Simulation summary

Calculations on the (11-20) surface plane of Pb3Sn2Se2Te3 (R3m) (4.4 Å film) with HSEsol yield a CBM depth below vacuum of 3.38 eV. With mBEEF, we obtain for the (110) surface plane of Al2SiTe (I-42d) (10.5 Å film) a CBM depth below vacuum of 4.55 eV. With BEEF-vdW, we obtain for the (100) surface plane of Cs2PdH4 (P42/mnm) (6.1 Å film) a CBM depth below vacuum of 1.67 eV. With DFT-LDA, we obtain for the (001) surface plane of Ca3VN3 (Cmcm) (5.0 Å film) a CBM depth below vacuum of 1.68 eV. With rVV10, we obtain for a 2D sheet of Re2SSe2Te (P-1) (2 layers) a CBM depth below vacuum of 4.18 eV. With DFT (PBEsol), we obtain for the (110) surface plane of MgCd4O5 (I4/mmm) (9.3 Å film) a CBM depth below vacuum of 4.69 eV. Calculations on the Vac_Cl⁰ defect in a sheet of Ag2HfCl6 (36-atom cell) with DFT (r2SCAN) yield a CBM depth below vacuum of 4.61 eV. Calculations on the (11-20) surface plane of Na2Li2SrP2 (R-3m) (6.6 Å film) with DFT (r2SCAN) yield a CBM depth below vacuum of 2.55 eV. With DFT-LDA, we obtain for the (001) surface plane of KZrF5 (Immm) (9.1 Å film) a CBM depth below vacuum of 3.49 eV. With OFR2, we obtain for the (110) surface of Fr2NaAlCl6 (Fm-3m) (14.6 Å film) a CBM depth below vacuum of 2.50 eV. Calculations on a 2D sheet of CaThI6 (C2/m) (3 layers) with DFT (r2SCAN) yield a CBM depth below vacuum of 3.58 eV. Calculations on the (11-20) surface of Ga4AlN2P3 (R3m) (3.6 Å film) with DFT (PBEsol) yield a CBM depth below vacuum of 3.51 eV.